With r²SCAN, we obtain for RhCuZn3 (Cmcm) a nearest neighbours (Rh–Zn) of 2.56 Å and a nearest neighbours (Cu–Zn) of 2.57 Å.
Calculations on C14H17N3O4S (P-1) with r²SCAN+rVV10 yield a nearest neighbours (C–S) of 1.70 Å.
With r²SCAN+U, we obtain for BaCuCmO2(BO3) (P4bm) a nearest neighbours (B–O) of 1.38 Å, a nearest neighbours (Cu–O) of 1.94 Å, a nearest neighbours (Cm–O) of 2.47 Å and a nearest neighbours (Ba–O) of 2.79 Å.
With r²SCAN, we obtain for Ag5Au6Ge (Immm) a nearest neighbours (Ag–Au) of 2.87 Å, a nearest neighbours (Au–Ge) of 2.87 Å and a nearest neighbours (Ag–Ag) of 2.90 Å.
Calculations on NaLi2AcBi2 (P-3m1) with r²SCAN+rVV10 yield a nearest neighbours (Li–Bi) of 2.91 Å, a nearest neighbours (Na–Li) of 3.04 Å and a nearest neighbours (Ac–Bi) of 3.47 Å.
Calculations on CaMnB2O5 (P21/c) with r²SCAN+U yield a nearest neighbours (B–O) of 1.35 Å, a nearest neighbours (Mn–O) of 2.14 Å and a nearest neighbours (Ca–O) of 2.34 Å.
With r²SCAN, we obtain for ordered AgMg0.5Hg0.5Cl3 (R3) a nearest neighbours (Mg–Cl) of 2.49 Å, a nearest neighbours (Ag–Cl) of 2.62 Å and a nearest neighbours (Hg–Cl) of 2.63 Å.
With r²SCAN, we obtain for Ti2Rh2Zn3 (C2/m) a nearest neighbours (Zn–Zn) of 2.46 Å and a nearest neighbours (Ti–Rh) of 2.53 Å.